a-SiO2 surface, OH coverage 4.1 nm⁻², reaction O-H* + SiH3(NiPr2) → O-SiH3* + HNiPr2 (first ligand exchange), 1.45 nm² cell by r2SCAN+rVV10 (remark: this method missed its lab check on barriers; one patch of a glass that a learned potential made; the reference surface relaxed to a lower form) -> ΔE‡ (from the adsorbed state) 0.21 eV, TS energy vs. separated reactants -0.89 eV, Eb,rev referenced to the adsorbed products 0.32 eV, overall activation energy, largest rise from any state to a later one, with desorption included 0.51 eV
Si(111) capped by a monolayer of H, one on each topmost Si, etch step (*Si)3SiH + H2O(g) + NH3(g) → (*Si)3Si(OH) + H2(g) + NH3(g) (H2O replacing H, with NH3 as the proton's relay), 1.15 nm² cell by RPBE//r2SCAN+rVV10 (remark: r2SCAN+rVV10 missed its lab check on barriers; a higher saddle may lie on the way; the saddle covers only part of the step) -> barrier height measured from the adsorbed state 1.06 eV, ETS relative to the separated reactants 1.04 eV, reverse barrier height referenced to the adsorbed products 1.42 eV